Calculated properties

crystal & symmetry & case & theory & remark & result \\
\hline
ScAl$_3$ & Pm-3m, #221 & free-standing (100) slab, 3.06 nm thick,, 15 atomic layers thick, Al-terminated top and bottom, current in the [010] direction at 300 K & r2SCAN & not checked against measurements & ballistic conductance per width 20.8 G₀/nm; ballistic conductance per cross-sectional area 0.525 ×10¹⁵ S/m²; ratio to the bulk's ballistic conductance per area 0.904; ratio to the bulk's conductivity (at the same constant relaxation time) 0.871 \\
freestanding ZrO$_2$ membrane with (100) faces and 4 cation layers, derived from the cubic Fm-3m polymorph & - & zero adsorbate coverage & one-shot HSE06 on r²SCAN+rVV10 orbitals and geometries & not checked against measurements; the film left that phase as it relaxed, and what it became depends on the search & excess energy per surface area (mean of both faces, relative to the crystal) 1.062 J/m²; energy relative to the bulk monoclinic (P21/c) phase 602.0 meV per cation \\
amorphous In-Ga-Zn oxide (In:Ga:Zn = 4:2:3) & - & O atom (of a hydroxyl; neighbours Zn at 1.97 Å (which has 4 O), In at 2.15 Å (5 O), Zn at 2.24 Å (4 O); H at 1.005 Å; 1.0 Å from the defect) at interstitial H (charge +1; as a hydroxyl; nearest metals Zn at 2.4 Å, In at 2.5 Å, Zn at 2.6 Å, In at 2.7 Å and Ga at 3.0 Å) & LAK ΔSCF on r²SCAN geometries & a learned potential made the glass; without the cell's charged background, about 0.2 eV higher per unit of positive charge & core-level O 1s binding-energy shift (relative to its element's mean in the defect-free film) 1.63 eV \\
Al_Ru substitutional defect in amorphous Ru$_{72}$B$_{28}$ & - & site average & PBEsol on r²SCAN geometries & the same calculation in r2SCAN missed its lab check; a learned potential made the glass; some hops differ from the host atom's; sites were chosen for an easy hop of the host's atom & activation energy of the vacancy hop relative to Ru's own (barrier difference less binding) -0.64 eV \\
bare Cu(111) & - & reaction [C4H9O3P]H* + Hf(MeCp)2Me(OMe) → [C4H9O3P]Hf(MeCp)2(OMe)* + CH4 (Hf(MeCp)2Me(OMe) = methoxo(methyl)bis(methylcyclopentadienyl)hafnium) at a full inhibitor layer of butylphosphonic acid (bound by BuPO3H2 → PC4H10O3* + ½ H2; 5.4 per nm²), less one molecule per cell,, 1.48 nm² cell, gas at 10 Pa & transition-state theory on r²SCAN+rVV10 & not checked against measurements; the reference layer relaxed to a lower form; with estimated vibrations & Arrhenius activation energy of the reaction from the adsorbed state (250 °C) 2.08 eV; log10 of the prefactor of the reaction from the adsorbed state in s⁻¹ (250 °C) 11.6; log10 of the rate constant of the reaction from the adsorbed state in s⁻¹ (250 °C) -8.5; log10 of the reverse rate constant in s⁻¹ (250 °C) 5.7; log10 of the reaction probability per collision (250 °C) -22.5 \\
the reaction TiI4* + AlCl3* → AlCl3I* + TiI3* on Al-terminated γ-TiAl(110) & - & - & r²SCAN+rVV10//rev-vdW-DF2 & the same calculation in rev-vdW-DF2 missed its lab check; the energy of spin polarization is rev-vdW-DF2's; an adsorbed state has a lower form, perhaps behind a barrier; DFT didn't follow the whole path; the slab's lower magnetic state isn't used & activation barrier from the separately adsorbed reactants 0.08 eV \\
the gas-phase dissociation CrS2⁻ → CrS⁻ + S & - & - & ωB97M-V//ωB97X-D3(BJ) & not checked against measurements; the double hybrid and the other functionals disagree; spin-contaminated & dissociation energy at 0 K 4.77 eV \\
mono-H-terminated Si(100)-(2×1) (one H bonded to each dimer atom) & - & etch step (*Si)SiF3 + H2O2(g) → *Si(OH) + SiF3(OH)(g) (H2O2 breaking the last Si-Si back bond; once the site has reacted with 2 HF), periodic surface cell, 1.18 nm² in area & r²SCAN+rVV10 & - & zero-point correction to the adsorption energy before reaction 0.04 eV; zero-point correction to the reaction energy (from the separated reactants to the separated products) 0.01 eV \\